At the HSE06 ΔSCF on r²SCAN geometries level, an In atom (with a share of the trapped electrons; neighbours O at 2.08, 2.14, 2.23 and 2.28 Å; nearest metal In at 2.76 Å; 2.11 Å from the defect) at an O vacancy with one H 3.6 Å away (charge -1; as H on metal; the missing O was bonded to 2 In and 1 Zn; the metals nearest to the vacant site are In at 1.6 Å, In at 2.1 Å, In at 2.2 Å, Zn at 2.6 Å and Zn at 3.1 Å) in amorphous In-Ga-Zn-O (In:Ga:Zn = 3:1:1) (remark: not checked against measurements; a learned potential made the glass; it may ionize in a larger cell; metals trap two of the electrons, and in HSE06 such forms are almost never as stable as charge +1; without the cell's charged background, about 0.2 eV higher per unit of positive charge) shows a ΔE<sub>B</sub>(In 3d) with respect to the pristine-film In average of -0.44 eV.

At the r²SCAN+rVV10 level, the band of the symmetric Ru-C stretch of CH bonded to two C and Ru (one mode per cell) at the reacting site after the step RuCp2 → Ru(C5H5)* + C5H5* on Ir(111), with a quarter layer of O in fcc hollows (2×2) (1.0 nm² cell) (remark: the product may have lower forms) shows an average length of the bonds undergoing the stretching vibration of 2.194 Å and a bond-parallel Cartesian force constant k<sub>∥</sub> between the two bonded atoms of 5.2 eV/Å².

According to a mean-field microkinetic model on rev-vdW-DF2 (worse than guessing on published processes), nickel thermal ALD on the Ni(111) surface by alternating NiCl<sub>2</sub> and HCHO pulses (doses: 10 Pa for 2 s then 100 Pa for 10 s, with 5 s purges) (remark: this model missed its lab check; growth may be false or begin too cold, as the functionals may put it too far downhill; may miss an oxide, with no Hubbard U; saturation is unsure, as dense layers rebuild the surface; the precursor would condense; the film may be impure; near this end, growth may be false, as a reactant would probably just condense) has a lowest deposition temperature within the ALD window, scanned from 50 to 400 °C of 200 °C.

At the ωB97X-D3(BJ) level, the gas-phase protolysis SnHCl + H2 → SnH2 + HCl shows a length of the reacting Sn–Cl bond in the first reactant of 2.36 Å, a Mayer bond order in reactant 1 of the Sn–Cl bond involved in the reaction of 0.99, a Hirshfeld charge of Sn in the first reactant of 0.39 e, a length of the reacting H–H bond in the second reactant of 0.76 Å and a bond order (Mayer) of the second reactant's H-H bond involved in the reaction of 1.00.

At the rev-vdW-DF2 level, an ordered monolayer of the amine C6H7N (R-NH2 → RNH2*, R = phenyl) on bare RuO2(110) (5.1 molecules per nm², 2 per cell) (remark: not checked against measurements; r2SCAN+rVV10's magnetism here may be an artefact; without spin, though the layer may be magnetic) shows an energy change per molecule on reaction of the gas with the uncoated surface (negative if energy is released) of -1.46 eV and an area-normalized reaction energy with respect to the uncoated substrate and the vapor (negative values favorable) of -7.4 eV/nm².

According to rev-vdW-DF2, atomic P adsorbed on Cu(111) (remark: this method missed its lab check) has a formation energy relative to PH<sub>3</sub>(g) and H<sub>2</sub>(g) of -0.48 eV.

At the HSE06 level, amorphous indium yttrium oxide (In:Y = 5:1 in atomic ratio) with interstitial hydrogen (remark: a learned potential made the glass; not checked against measurements) shows a standard deviation across sites of the minimum activation energy for a single proton jump to another O, in the +1 charge state of 0.25 eV.

At the optB88-vdW on rev-vdW-DF2 geometries level, an ordered monolayer of the phosphonic acid C6H7O3P (R-PO(OH)2 → RPO3H* + ½ H2, R = phenyl) on bare Rh(111) (4.6 molecules per nm², 2 per cell) (remark: not checked against measurements; noisy by about 0.05 eV) shows a bare-surface work function Φ<sub>0</sub> of 5.46 eV.

At the r2SCAN level, a substitutional hydrogen impurity at the phosphorus site (H<sub>P</sub>) in ordered In<sub>0.5</sub>Al<sub>0.5</sub>P (space group P-4m2) shows a closest hydrogen–aluminum distance, charge state +2 of 1.69 Å, a magnitude of the H displacement from its lattice site for defect charge +2 of 0.77 Å, a closest hydrogen–aluminum distance, charge state 0 of 1.89 Å, a magnitude of the H displacement from its lattice site for defect charge 0 of 1.29 Å, a closest hydrogen–aluminum distance, charge state -1 of 1.80 Å and a magnitude of the H displacement from its lattice site for defect charge -1 of 1.22 Å.

According to PBEsol, Ag/V(110) (single adatom) (remark: the same calculation in r2SCAN+rVV10 missed its lab check on metal adatoms) has an energy of adsorption from the free atom (negative for stable adsorption) of -3.255 eV.

At the HSE06 ΔSCF on r²SCAN geometries level, an O atom (of a hydroxyl; neighbours Ga at 1.91 Å (which has 4 O), Zn at 2.03 Å (4 O), Zn at 2.12 Å (4 O); H at 1.027 Å; 1.03 Å from the defect) at interstitial H (charge -1; as a hydroxyl; nearest metals Zn at 2.5 Å, Ga at 2.5 Å, Zn at 2.5 Å, Ga at 2.6 Å and Ga at 3.0 Å) in gallium zinc oxide (amorphous, 1 Ga per 1 Zn) (remark: a learned potential made the glass; metals trap two of the electrons; includes a lasting rearrangement of the glass; without the cell's charged background, about 0.2 eV higher per unit of positive charge) shows a ΔE<sub>B</sub>(O 1s) with respect to the pristine-film O average of 1.62 eV.

According to r²SCAN with a full core hole, an O atom (neighbours In at 2.06 Å (which has 5 O), In at 2.07 Å (5 O), In at 2.07 Å (6 O); 2.51 Å from the defect) at an O vacancy (charge 0; the missing O was bonded to 4 In; nearest metals In at 1.9 Å, In at 2.0 Å, In at 2.4 Å, In at 2.5 Å and In at 3.6 Å) in In<sub>2</sub>O<sub>3</sub> (amorphous) (remark: such values missed their lab check; a learned potential made the glass; it may ionize in a larger cell) has an O K-edge absorption onset shift relative to the same atom without the defect of -0.08 eV and a shift of the intensity-weighted mean energy of the O K-edge absorption vs. the same atom with the defect absent of -0.07 eV.